crystal, symmetry, system, method, remark, result
Ag2 Be1 Se4 Si1, I-4, "Al replacing Si, in the growth regime where the defect forms most readily", r2SCAN with HSE06 band edges, -, formation energy with Fermi level in mid gap -0.13 eV
rutile SnO2, P42/mnm, Ga on Sn's site next to N on O's site, HSE06 hybrid DFT, Ga_Sn–N_O(+4) may not be converged; Ga_Sn–N_O(+3) has rearranged away from the named sites, transition level above valence band (+4/+3) 1.27 eV; transition level below conduction band (+4/+3) 1.57 eV
CuAu-I ordered In0.5Ga0.5As, P-4m2, "Si replacing Ga complexed with Si replacing Ga, ordered mixed crystal", r2SCAN meta-GGA, Si_Ga–Si_Ga(+2) can rearrange into a lower defect, binding energy (positive if they attract) (Si_Ga(+1) + Si_Ga(+1) → Si_Ga–Si_Ga(+2)) -0.29 eV
Li2MgSi, P-43m, "Fe on Mg's site, site 3c at 0 0.5 0.5, in the growth that favours it most", r2SCAN with HSE06 band edges, -, formation energy with Fermi level in mid gap 1.09 eV
MnNbSe4, P2/m, -, r2SCAN+rVV10, -, site moments (Mn) 3.63 μB; site moments (Nb) 0.38 μB
Cu1.5Ag1.5PSe4, Pmn21, random alloy, HSE06 hybrid DFT, -, calculated band gap with spin-orbit coupling 1.14 eV
Li4 P2 Sr1, R-3m, Na replacing Sr, HSE06 hybrid DFT, -, transition level above valence band (0/-1) 0.04 eV; transition level below conduction band (0/-1) 1.61 eV
monoclinic ZrO2, P2_1/c, Nb replacing Zr complexed with Ge replacing Zr, r2SCAN meta-GGA, -, metastable transition level above valence band (+1/0) 3.13 eV; metastable transition level above valence band (0/-1) 2.68 eV